Computed values

Crystal & Symmetry & Method & G-modulus [GPa] & Tensile modulus [GPa] & experiment \\
\hline
triclinic FeGa$_8$Si$_7$O$_{28}$ & No. 1 & r2SCAN meta-GGA & 64 & 163 & - \\
rhombohedral BiScO$_3$ & No. 161 & r2SCAN meta-GGA & 42 & 109 & - \\
YB12 & Fm-3m & r2SCAN+rVV10 & 213 & 486 & - \\
rhombohedral ZnAl$_{10}$O$_{16}$ & No. 160 & r2SCAN meta-GGA & 116 & 294 & - \\
PbHfO4 & I41/a & r2SCAN+rVV10 & 53 & 144 & - \\
anatase (TiO$_2$) & - & r2SCAN+rVV10 & 62 & 169 & TiO2 (phase not stated): shear modulus = 112 GPa, Young's modulus = 288 GPa (polycrystal, 298 K) \\
Mg3In5 & I4/mmm & r2SCAN meta-GGA & 16 & 42 & - \\
Er4ZnIn3 & P4/mmm & r2SCAN+rVV10 & 37 & 95 & - \\
orthorhombic ZrTaN$_3$ & No. 62 & r2SCAN meta-GGA & 150 & 382 & - \\
CsPr2Ag3Te5 & Cmcm & r2SCAN+rVV10 & 19 & 48 & - \\
tetragonal Sr$_2$BeN$_2$ & No. 139 & r2SCAN meta-GGA & 31 & 81 & - \\
tetragonal Hf$_3$TaRu$_4$ & No. 123 & r2SCAN meta-GGA & 95 & 250 & - \\
orthorhombic V$_6$Si$_5$ & No. 72 & r2SCAN meta-GGA & 131 & 316 & - \\
trigonal Pt$_2$Au & No. 164 & r2SCAN meta-GGA & 44 & 125 & - \\
rhombohedral Sr$_3$Ag$_2$ & No. 148 & r2SCAN meta-GGA & 10 & 26 & - \\
cubic LiPd$_2$Sn & No. 225 & r2SCAN meta-GGA & 29 & 80 & - \\